[PBEsol] Ti₇C₃N₄ in R3m, No. 160, S_N (site 3 of 4), 8.33% S doping: density of states within about 0.4 eV of the Fermi energy = 0.318 states/eV per atom
[PBE] TiLaSi₂ in Pmc2₁, No. 26, Nb_Ti, 12.5% Nb doping: density of states within about 0.4 eV of the Fermi energy = 0.777 states/eV per atom
[r²SCAN] VCrCSi in R3m, Ta substituting for V, 14.3% Ta: density of states within about 0.4 eV of the Fermi energy = 0.571 states/eV per atom, spin polarization near the Fermi level = 3.33 %, cell spin magnetic moment = 17.17 μ_B, maximum local spin moment = 2.718 μ_B
[r²SCAN] Pd₂LaSb₂ in P4/nmm, No. 129, Pb_Sb (5-fold site), 25% Pb doping: density of states within about 0.4 eV of the Fermi energy = 0.416 states/eV per atom
[r²SCAN] Zn₄Sr₃Sb₄ in C2/m, No. 12, V_Sr⁰ (17-fold site), calculated in a cell of 33 atoms: density of states within about 0.4 eV of the Fermi energy = 0.311 states/eV per atom
[PBE] FeLiAs in P4/nmm, No. 129, Zn_Li, 25% Zn doping: density of states within about 0.4 eV of the Fermi energy = 0.595 states/eV per atom, cell spin magnetic moment = 0.000 μ_B, maximum local spin moment = 0.000 μ_B
[r²SCAN] TiHf₄C₂N₃ in Cm, No. 8, V_N⁰ (site 1 of 3), calculated in a cell of 30 atoms: density of states within about 0.4 eV of the Fermi energy = 0.248 states/eV per atom
[PBE] ZnAu in R3̄m, No. 166: density of states within about 0.4 eV of the Fermi energy = 0.232 states/eV per atom
[PBEsol] Cr₂Ti₃N₅ in C2/m, No. 12 (remark: doubtful: the k-mesh, or the interpolation on it, may be too coarse): density of states within about 0.4 eV of the Fermi energy = 0.427 states/eV per atom
[LDA] CaCu5-type Ni₅Y, Sr_Y, 1 in every 6 substituted: density of states within about 0.4 eV of the Fermi energy = 1.324 states/eV per atom, spin polarization near the Fermi level = -7.98 %, maximum local spin moment = 0.111 μ_B
[revPBE] L12 InAg₃ (remark: doubtful: the k-mesh, or the interpolation on it, may be too coarse): density of states within about 0.4 eV of the Fermi energy = 0.299 states/eV per atom
[r²SCAN] PbBi₂La in P4/mmm, No. 123: density of states within about 0.4 eV of the Fermi energy = 0.580 states/eV per atom, max. Γ phonon freq. (computed cell) = 99.31 1/cm
[PBE] W₂TaN₃ in P6̄m2, No. 187, Nᵢ⁰, calculated in a cell of 24 atoms: density of states within about 0.4 eV of the Fermi energy = 0.383 states/eV per atom
[PBEsol] TiHf₃N₄ in Pm3̄m, No. 221, Hf_Ti⁰, calculated in a cell of 32 atoms: density of states within about 0.4 eV of the Fermi energy = 0.325 states/eV per atom
[PBE] NbTa₃C₄ in Pm3̄m, No. 221, V_Nb⁰, calculated in a cell of 32 atoms (remark: doubtful: the k-mesh, or the interpolation on it, may be too coarse): density of states within about 0.4 eV of the Fermi energy = 0.331 states/eV per atom
[r²SCAN] MoWTe₄ in P2₁/m, No. 11, V_W⁰, calculated in a cell of 24 atoms: density of states within about 0.4 eV of the Fermi energy = 0.436 states/eV per atom
[revTPSS] W2GeSi3 in P2/m: density of states within about 0.4 eV of the Fermi energy = 0.148 states/eV per atom
[r²SCAN] Zr₂HfN₃ in Pmmn, No. 59: density of states within about 0.4 eV of the Fermi energy = 0.309 states/eV per atom
[r²SCAN] Ta₂NbTi₂C₅ in C2/m, No. 12, V_C⁰ (next to 1 Nb, 2 Ta and 3 Ti), calculated in a cell of 30 atoms: density of states within about 0.4 eV of the Fermi energy = 0.297 states/eV per atom
[PBE] AgMg in P4/mmm, No. 123, Cd_Ag, doped at 1 in 16, biaxially strained by +1.5% in the (001) plane: density of states within about 0.4 eV of the Fermi energy = 0.316 states/eV per atom
[SCAN] TiZrSi₂ in Pmc2₁, No. 26, Nb_Zr (site 2 of 2), 25% Nb doping: density of states within about 0.4 eV of the Fermi energy = 0.365 states/eV per atom
[PW91] GaIn₂Se₄, V_In⁰ (4-fold site) in a sheet, calculated in a cell of 28 atoms (remark: doubtful): density of states within about 0.4 eV of the Fermi energy = 0.118 states/eV per atom
[LDA] CoNi in R-3m, neutral Co-on-Ni antisite, 32-atom cell: density of states within about 0.4 eV of the Fermi energy = 1.296 states/eV per atom, spin polarization near the Fermi level = -57.67 %, cell spin magnetic moment = 36.12 μ_B, maximum local spin moment = 1.587 μ_B
[WC] PtMg₂Li in R3̄m, No. 166, Mg_Li⁰, biaxially strained by +2% in the (111) plane, cell of 32 atoms: density of states within about 0.4 eV of the Fermi energy = 0.355 states/eV per atom
[PBEsol] ThIr2 in Fd-3m, Lu substituting for Th, 1 in 8: density of states within about 0.4 eV of the Fermi energy = 0.832 states/eV per atom
[optB88-vdW] Al₄B₄N₇As in Pm, No. 6, C_N (site 2 of 7), 14.3% C doping: density of states within about 0.4 eV of the Fermi energy = 0.031 states/eV per atom
[PBEsol] SnFe₃ in Fm3̄m, No. 225, V_Fe⁰ (next to 4 Fe and 4 Sn), calculated in a cell of 32 atoms: density of states within about 0.4 eV of the Fermi energy = 0.888 states/eV per atom, spin polarization near the Fermi level = -38.28 %, cell spin magnetic moment = 48.33 μ_B, maximum local spin moment = 2.580 μ_B
[TPSS] ZrP₂ in Pnma, No. 62, Hf_Zr, 1 in every 8 substituted: density of states within about 0.4 eV of the Fermi energy = 0.162 states/eV per atom
[r²SCAN] HfWC in P3m1 (remark: doubtful: the average over energy may be far from the value at the Fermi level itself, and can even change the other way): density of states within about 0.4 eV of the Fermi energy = 0.310 states/eV per atom
[PBE] MoWP₂As₂ in P1, No. 1: density of states within about 0.4 eV of the Fermi energy = 0.217 states/eV per atom
[PBEsol] MoWN₂ in P3m1, No. 156, C_N (next to 1 Mo and 3 W), 1 in every 18 substituted: density of states within about 0.4 eV of the Fermi energy = 0.661 states/eV per atom
[LDA] ThSc3As4 in Pm-3m, neutral Sc-on-Th antisite, 32-atom cell: density of states within about 0.4 eV of the Fermi energy = 0.278 states/eV per atom